- AlGa2Sc (111) surface (P4/mmm, #123): DFT (r2SCAN) work function 4.32 eV
- BiZrTh (112) surface (I4/mmm, #139): r²SCAN+rVV10 work function 3.60 eV
- Y3ZrTiSn3 (P-6c2), (11-22) surface: DFT (r2SCAN) work function 3.62 eV
- NiMo4Ge3 (110) surface (I4/mcm, #140), spin polarisation off: DFT (r2SCAN) work function 4.70 eV
- Al2Ag6Mg (0001) surface (P-3m1, #164): DFT (r2SCAN) work function 4.42 eV
- Ti3O (11-22) surface (P6_222, #180): DFT (r2SCAN) work function 3.41 eV
- LaFe4P2 (P42/mnm), (211) surface: DFT (r2SCAN) work function 3.62 eV
- KTi6Bi4Sb4 (P6/mmm), (0001) surface: r²SCAN+rVV10 work function 2.93 eV
- Au2Ta (001) surface (I4/mmm, #139): DFT (r2SCAN) work function 5.19 eV
- NiNdO3 (100) surface (Pnma, #62): DFT (r2SCAN) work function 5.77 eV
- Ir4LaCsGe2Si2 (001) surface (P4/mmm, #123): DFT (r2SCAN) work function 0.96 eV
- Bi12Ir4Ba (310) surface (Im-3, #204): r²SCAN+rVV10 work function 4.23 eV
- In2PtCa (130) surface (Cmcm, #63): DFT (r2SCAN) work function 3.76 eV
- Ga2Pt3GeSi3 (121) surface (Pcca, #54): DFT (r2SCAN) work function 4.56 eV
- Au3AgCu4 (112) surface (I4/mmm, #139): DFT (r2SCAN) work function 4.67 eV
- orthorhombic dichromium boride (010) surface: DFT (r2SCAN) work function 3.95 eV [lab value: Cr2B (Fddd): work function = 2.46 eV (extrapolated to 0 K from linear high-temperature dependence)]
- TlSc2YN (110) surface (P4/mmm, #123): DFT (r2SCAN) work function 3.55 eV
- VRu2Ir (Cmcm), (041) surface: DFT (r2SCAN) work function 4.90 eV
- Pd6LaLiB (110) surface (F-43m, #216): DFT (PBEsol) work function 3.90 eV
- IrCo3Si2P2 (10-1) surface (P2_1, #4), spin polarisation off: DFT (r2SCAN) work function 5.10 eV
- orthorhombic SnAg3 (001) surface: RPBE work function 4.13 eV
- trinickel boride (121) surface (Pnma, #62), spin polarisation off: DFT (r2SCAN) work function 5.07 eV
- Al2NiFe (211) surface (P4/mmm, #123): DFT (r2SCAN) work function 4.56 eV
- HfPt5Al (P4/mmm), (113) surface: DFT (r2SCAN) work function 4.98 eV